## MgSnAs2 (R3m), +3% uniaxial strain along [0001]
MACE-MPA-0 (machine-learned potential) results
volume per atom: 29.2 Å³/atom

## MoZrN2 (Pnnm, #58)
PET-MAD-S 1.6 (machine-learned potential) results
Hill shear modulus: 154.1 GPa
E_Hill: 390.6 GPa
Poisson's ratio (Voigt–Reuss–Hill average): 0.268
longitudinal sound speed in the polycrystalline material: 7.809 km/s
S-wave velocity of the polycrystalline material: 4.399 km/s
Debye temperature from elastic wave velocities: 650.8 K

## NbPt2SeTe5 (P3m1, #156)
PBE+D3(BJ) results
ΔH_f: -0.39 eV atom⁻¹

## Ta3SbO10 (Pmm2, #25), +1.2% [001] uniaxial strain
PET-OMAD-S (machine-learned potential) results
energy relative to the unstrained structure: 1.559 meV atom⁻¹
stress along the uniaxial loading direction (positive for tension): 3.006 GPa